Simulation summary

adsorbed CH₃C(CH₃)O on Pt(111); detailed balance with unit sticking on optB88-vdW//rev-vdW-DF2 (remark: the same calculation in rev-vdW-DF2 missed its lab check on binding energies); log10 k_des(200 °C) in s⁻¹: 9.7; log10 k_des(300 °C) in s⁻¹: 10.9; log10 k_des(400 °C) in s⁻¹: 11.7
dissociation of adsorbed CCCHO into adsorbed CHCC and O on Ir(100); r²SCAN+rVV10//rev-vdW-DF2 (remark: not checked against measurements); reaction energy with each species adsorbed separately: 0.40 eV
monoclinic hafnium oxide (space group P2₁/c, No. 14), Si-on-Hf substitution adjacent to a W-on-Hf substitution, N↑ − N↓ equivalent to 2 μB at q = -2 and 1 μB at q = -3, higher-lying local minimum at q = -2; DD-r²SCAN (remark: the pair isn't bound at some charges); (2−/3−) charge transition level above the VBM: 5.95 eV; (2−/3−) charge transition level below the CBM: 0.63 eV
polar orthorhombic (Pca21) Hf0.5Zr0.5O2 with K on 6.25% of the cation sites and compensating vacancies on 4.69% of the O sites, stress-free, one quasi-random Hf15Zr15K2O61 cell; LDA (remark: a more distorted form of the stress-free polar phase is lower); average clamped static dielectric constant: 22.0; static dielectric constant along the long a axis at fixed strain: 20.0; εb at fixed strain (static): 22.7; static dielectric tensor component ε33 at fixed strain, with 3 along the polar axis c: 23.4
non-crystalline In–Ga–Zn oxide with [In]:[Ga]:[Zn] = 10:1:1, O atom (bonded to 2 In and 1 Ga; 3.03 Å from the defect) at an O vacancy with one H 3.6 Å away (charge -1; as H on metal; the missing O was bonded to 3 In and 1 Zn; the metals nearest to the vacant site are In at 1.7 Å, In at 2.0 Å, In at 2.3 Å, In at 3.5 Å and In at 3.9 Å); LAK on r²SCAN geometries (remark: such values missed their lab check; a learned potential made the glass; it may ionize in a larger cell; metals trap two of the electrons, and in HSE06 such forms are almost never as stable as charge +1); ¹⁷O C_Q: 4.05 MHz
rhombohedral YOF (space group R-3m), Ag on Y's site; HSE06; PL FWHM (300 K, electron capture, initial charge -1): 0.73 eV
clean rutile SnO₂ (110) surface, ordered monolayer of the carboxylic acid C13H10O2 (R-COOH → RCOO* + H*, R = biphenyl-4-yl, H* on a surface anion); BEEF-vdW on rev-vdW-DF2 geometries (remark: this kind of calculation missed its lab check; sensitive to the slab's thickness; at one density or more, not every molecule is bonded to the surface; at one density or more, protons moved, so the layer isn't quite the equation's product); coverage Γ of lowest E per molecule (tested at 2.33, 3.11 and 4.66): 2.33 molecules/nm²
the reaction Ni(EtCp)2(g) + Al(CH3)3(g) + 1/2 H2(g) → NiAl(s) + 2 cyclo[C(CHCH3)CHCHCHCH](g) + 3 CH4(g); optB88-vdW//rev-vdW-DF2 (remark: this method missed its lab check, putting depositions too far uphill); reaction energy from total electronic energies: -1.76 eV; ΔG at 200 °C with each gas at 1 bar: -3.20 eV; ΔG at 300 °C with each gas at 1 bar: -3.49 eV; ΔG at 400 °C with each gas at 1 bar: -3.77 eV
tantalum disilicide (space group P6₂22, No. 180), S bound to the Ta vacancy, S adjacent to 5 Si and 1 Ta, including the cost of creating the vacancy, H₂S as S source with H₂ as by-product, elemental reservoir for the removed Ta; r²SCAN+rVV10 on rescaled r²SCAN geometries (remark: not checked against measurements); solution energy E_sol excluding zero-point energy: 4.83 eV; solution energy E_sol with r²SCAN ZPE: 4.75 eV
SiO₂(101) (α-cristobalite, single SiOH: 4.9 nm⁻²), C atom (in C2H3Cl2HfO2; bonded to 2 O and C) of the adsorbed product of the step O-HfCl3* + AcOH → O-HfCl2(OAc)* + HCl (earlier: HfCl4 binds at O-H and loses Cl as HCl), adsorbate coverage of 0.61 per nm²; r²SCAN on r²SCAN+rVV10 geometries (remark: the product may have lower forms; less sure, as electrons probably drifted into a level that the hole pulls down); Bader charge of C with the core hole (hole charge included): 0.43 e; Bader electrons gained by the adsorbate upon core-hole creation (overestimates the charge transfer): 0.14
product complex of the gas-phase silylation Rh(acac)(cod) + SiHCl3 → Rh(SiCl3)(cod) + Hacac, singlet; Hacac: acetylacetone (enol), acac: acetylacetonate, cod: 1,5-cyclooctadiene; ωB97X-D3(BJ); entropy minus the summed entropies of the isolated reactants, all at 1 bar and 298 K: -159.9 J/(mol K); Hirshfeld fragment charge (first reactant): 0.20 e
single V adatom on clean TiN(100); transition-state theory on RPBE with r²SCAN+rVV10's prefactor (remark: the same calculation in r2SCAN+rVV10 missed its lab check on barriers; the program warned about an electronic state); surface-diffusion hop rate per path, lowest-barrier direction, 25 °C: 240000 s⁻¹; surface-diffusion hop rate per path, lowest-barrier direction, 100 °C: 5.5e+06 s⁻¹; surface-diffusion hop rate per path, lowest-barrier direction, 250 °C: 1.9e+08 s⁻¹; surface-diffusion hop rate per path, lowest-barrier direction, 400 °C: 1.3e+09 s⁻¹